Simulation summary

BaSrSnO4 [Cmcm] | HSE06 | theoretical minimum direct band gap: 4.470 eV